Compound	Space group	System	Method	Remark	Result
YCd2	P6/mmm	(11-20) surface, 12.4 Å film	WC	doubtful: it includes the strain energy of another functional's geometry	surface energy 1.19 J/m²
Zn2CdS3	Cmc21	(100) surface, 5.9 Å film	r²SCAN	-	mean distance to the nearest neighbour 2.306 Å; distance between the film's outermost nuclei 4.384 Å; shortest distance between two atoms 2.240 Å
K2TaNbO6	#123	neutral potassium monovacancy, cell size N_atoms = 40	PBEsol	doubtful: the moment doesn't fit the electron count, so bands are partly filled on this k-mesh	net spin moment of the cell 0.634 μB; largest spin moment on one atom 0.030 μB
(001)-oriented alpha-cristobalite germanium oxide surface	#92	7.3 Å thin film	revPBE	-	ionization potential 7.70 eV